DFT results

When the reaction CH3CH* → CH3C* + H* on Sc/Si-terminated ScSi(010) (axes c < a < b) is calculated with harmonic transition-state theory on RPBE//rev-vdW-DF2, the log10 of the rate constant of the forward reaction in s⁻¹ at 200 °C is 3.2, the log10 of the rate constant of the forward reaction in s⁻¹ at 300 °C is 4.8, the log10 of the rate constant of the forward reaction in s⁻¹ at 400 °C is 6.0 and the log10 of the reverse rate constant in s⁻¹ at 300 °C, per site at unit coverages is 3.5.
We ran harmonic transition-state theory on optB88-vdW//rev-vdW-DF2 on conversion of the ring species cyclo[C(CH<sub>3</sub>)CH<sub>2</sub>CH<sub>2</sub>CH<sub>2</sub>CHCH]* to cyclo[C(CH<sub>3</sub>)CH<sub>2</sub>CH<sub>2</sub>CHCHCH]* with release of H* onto Mo(110) (remark: the same calculation in rev-vdW-DF2 missed its lab check on barriers) and found that its log10 of the rate constant of the forward reaction in s⁻¹ at 200 °C is 11.0, its log10 of the rate constant of the forward reaction in s⁻¹ at 300 °C is 11.4, its log10 of the rate constant of the forward reaction in s⁻¹ at 400 °C is 11.7 and its log10 of the reverse rate constant in s⁻¹ at 300 °C, per site at unit coverages is 5.4.
When *CH<sub>2</sub>C(CH)O → *CH<sub>2</sub>C(C)O + *H over Ru(10-11) is calculated with harmonic transition-state theory on rev-vdW-DF2 (remark: this method missed its lab check on barriers), the log10 of the rate constant of the forward reaction in s⁻¹ at 200 °C is 10.2, the log10 of the rate constant of the forward reaction in s⁻¹ at 300 °C is 10.7, the log10 of the rate constant of the forward reaction in s⁻¹ at 400 °C is 11.2 and the log10 of the reverse rate constant in s⁻¹ at 300 °C, per site at unit coverages is 5.4.
When the dissociation of Ta(NH<sub>3</sub>)Cl* into Ta(NH<sub>2</sub>)Cl* and H* on N-terminated ε-TaN(10-11) is calculated with harmonic transition-state theory on rev-vdW-DF2 (remark: this method missed its lab check on barriers), the log10 of the rate constant of the forward reaction in s⁻¹ at 200 °C is 7.9, the log10 of the rate constant of the forward reaction in s⁻¹ at 300 °C is 8.6, the log10 of the rate constant of the forward reaction in s⁻¹ at 400 °C is 9.1 and the log10 of the reverse rate constant in s⁻¹ at 300 °C, per site at unit coverages is -5.1.
When the reaction Me-amd* → CH3CNCH3* + CH3N* on Al/Sc-terminated Al3Sc(111) (Me-amd: N,N'-dimethylacetamidinate) is calculated with harmonic transition-state theory on optB88-vdW//rev-vdW-DF2 (remark: the same calculation in rev-vdW-DF2 missed its lab check on barriers), the log10 of the rate constant of the forward reaction in s⁻¹ at 200 °C is 9.4, the log10 of the rate constant of the forward reaction in s⁻¹ at 300 °C is 9.9, the log10 of the rate constant of the forward reaction in s⁻¹ at 400 °C is 10.4 and the log10 of the reverse rate constant in s⁻¹ at 300 °C, per site at unit coverages is 0.8.
When the reaction N(CH3)2* → CH3NCH2* + H* on Si-terminated tetragonal MoSi2(112) is calculated with harmonic transition-state theory on optB88-vdW//rev-vdW-DF2 (remark: the same calculation in rev-vdW-DF2 missed its lab check on barriers), the log10 of the rate constant of the forward reaction in s⁻¹ at 200 °C is 1.2, the log10 of the rate constant of the forward reaction in s⁻¹ at 300 °C is 3.1, the log10 of the rate constant of the forward reaction in s⁻¹ at 400 °C is 4.5 and the log10 of the reverse rate constant in s⁻¹ at 300 °C, per site at unit coverages is 6.2.
When the reaction CH3C(O)2CHC(CH3)O* → acac* + O* on Ni(111) (acac: acetylacetonate) is calculated with harmonic transition-state theory on RPBE//rev-vdW-DF2, the log10 of the rate constant of the forward reaction in s⁻¹ at 200 °C is 12.0, the log10 of the rate constant of the forward reaction in s⁻¹ at 300 °C is 12.2, the log10 of the rate constant of the forward reaction in s⁻¹ at 400 °C is 12.4 and the log10 of the reverse rate constant in s⁻¹ at 300 °C, per site at unit coverages is 3.5.
We ran harmonic transition-state theory on rev-vdW-DF2 on the reaction CH3CHCHC(CH3)O* → CH3CCHC(CH3)O* + H* on Co/Si-terminated CoSi(100) (remark: this method missed its lab check on barriers) and found that its log10 of the rate constant of the forward reaction in s⁻¹ at 200 °C is 4.1, its log10 of the rate constant of the forward reaction in s⁻¹ at 300 °C is 5.8, its log10 of the rate constant of the forward reaction in s⁻¹ at 400 °C is 7.0, its log10 of the reverse rate constant in s⁻¹ at 300 °C, per site at unit coverages is 10.3 and its log10 of the reaction probability per incident gas molecule at 300 °C is 0.0.
When the reaction iPr-dad* → CH3CH(CH3)NCHCHNC(CH3)CH3* + H* on Al/Co-terminated CoAl(110) (iPr-dad: 1,4-diisopropyl-1,4-diazabutadiene) is calculated with harmonic transition-state theory on RPBE//rev-vdW-DF2, the log10 of the rate constant of the forward reaction in s⁻¹ at 200 °C is 5.2, the log10 of the rate constant of the forward reaction in s⁻¹ at 300 °C is 6.5, the log10 of the rate constant of the forward reaction in s⁻¹ at 400 °C is 7.4, the log10 of the reverse rate constant in s⁻¹ at 300 °C, per site at unit coverages is 5.8 and the log10 of the reaction probability per incident gas molecule at 300 °C is -5.7.
When the reaction Al(acac)(CH3)2* → Al(CH3)2* + acac* on Rh(211) (acac: acetylacetonate) is calculated with harmonic transition-state theory on RPBE//rev-vdW-DF2 (remark: only an estimate, as no saddle converged; the reactant is unbound in this method, so this means little), the log10 of the rate constant of the forward reaction in s⁻¹ at 200 °C is 3.3, the log10 of the rate constant of the forward reaction in s⁻¹ at 300 °C is 4.8 and the log10 of the rate constant of the forward reaction in s⁻¹ at 400 °C is 5.9.
When cleavage of fluorine from surface-bound SiF<sub>3</sub>CH<sub>3</sub>, with SiF<sub>2</sub>CH<sub>3</sub> and F both staying adsorbed, on NiSi<sub>2</sub>(111) terminated by silicon is calculated with harmonic transition-state theory on r²SCAN+rVV10//rev-vdW-DF2 (remark: the same calculation in rev-vdW-DF2 missed its lab check on barriers), the log10 of the rate constant of the forward reaction in s⁻¹ at 200 °C is -1.4, the log10 of the rate constant of the forward reaction in s⁻¹ at 300 °C is 0.9, the log10 of the rate constant of the forward reaction in s⁻¹ at 400 °C is 2.6, the log10 of the reverse rate constant in s⁻¹ at 300 °C, per site at unit coverages is -3.2 and the log10 of the reaction probability per incident gas molecule at 300 °C is -12.2.
When the reaction ZrCl4* + H* → ZrCl3* + HCl* on Si-terminated ZrSi2(021) (axes c < a < b) is calculated with harmonic transition-state theory on optB88-vdW//rev-vdW-DF2 (remark: the same calculation in rev-vdW-DF2 missed its lab check on barriers; the saddle is mainly another motion than the bond's breaking), the log10 of the forward rate constant in site⁻¹ s⁻¹ at 200 °C and unit coverages is -1.9, the log10 of the forward rate constant in site⁻¹ s⁻¹ at 300 °C and unit coverages is 0.9, the log10 of the forward rate constant in site⁻¹ s⁻¹ at 400 °C and unit coverages is 2.8 and the log10 of the reverse rate constant in s⁻¹ at 300 °C, per site at unit coverages is 11.4.
We ran harmonic transition-state theory on r²SCAN+rVV10//rev-vdW-DF2 on the Ir(111) surface reaction step Ir(CO)<sub>3</sub>(s) + AlH<sub>3</sub>Cl(s) → IrH(CO)<sub>3</sub>(s) + AlH<sub>2</sub>Cl(s), with (s) denoting an adsorbed surface species (remark: the same calculation in rev-vdW-DF2 missed its lab check on barriers; a bond is so stretched that an adsorbate may be little more than its pieces; an earlier saddle may be higher) and found that its log10 of the forward rate constant in site⁻¹ s⁻¹ at 200 °C and unit coverages is 8.9, its log10 of the forward rate constant in site⁻¹ s⁻¹ at 300 °C and unit coverages is 9.7, its log10 of the forward rate constant in site⁻¹ s⁻¹ at 400 °C and unit coverages is 10.2 and its log10 of the reverse rate constant in s⁻¹ at 300 °C, per site at unit coverages is 11.7.
When *CH<sub>3</sub>CHCHC → *CH<sub>3</sub>CCHC + *H on the Ni/Si-terminated NiSi(111) facet is calculated with harmonic transition-state theory on r²SCAN+rVV10//rev-vdW-DF2 (remark: the same calculation in rev-vdW-DF2 missed its lab check on barriers), the log10 of the rate constant of the forward reaction in s⁻¹ at 200 °C is 6.3, the log10 of the rate constant of the forward reaction in s⁻¹ at 300 °C is 7.5, the log10 of the rate constant of the forward reaction in s⁻¹ at 400 °C is 8.4 and the log10 of the reverse rate constant in s⁻¹ at 300 °C, per site at unit coverages is 1.8.
When the reaction CH* → C* + H* on Si-terminated C49-TiSi2(021) (axes a < c < b) is calculated with harmonic transition-state theory on optB88-vdW//rev-vdW-DF2 (remark: the same calculation in rev-vdW-DF2 missed its lab check on barriers), the log10 of the rate constant of the forward reaction in s⁻¹ at 200 °C is -1.6, the log10 of the rate constant of the forward reaction in s⁻¹ at 300 °C is 1.0, the log10 of the rate constant of the forward reaction in s⁻¹ at 400 °C is 2.8 and the log10 of the reverse rate constant in s⁻¹ at 300 °C, per site at unit coverages is 1.6.
When Al(N(CH<sub>3</sub>)<sub>2</sub>)2(MeC(NMe)2)* dissociation to Al(N(CH<sub>3</sub>)<sub>2</sub>)(MeC(NMe)2)* + N(CH<sub>3</sub>)<sub>2</sub>* on Al/Ir-terminated IrAl(110) (Me-amd: N,N'-dimethylacetamidinate) is calculated with harmonic transition-state theory on r²SCAN+rVV10//rev-vdW-DF2 (remark: the same calculation in rev-vdW-DF2 missed its lab check on barriers), the log10 of the rate constant of the forward reaction in s⁻¹ at 200 °C is 5.0, the log10 of the rate constant of the forward reaction in s⁻¹ at 300 °C is 6.9, the log10 of the rate constant of the forward reaction in s⁻¹ at 400 °C is 8.1, the log10 of the reverse rate constant in s⁻¹ at 300 °C, per site at unit coverages is 1.1 and the log10 of the reaction probability per incident gas molecule at 300 °C is 0.0.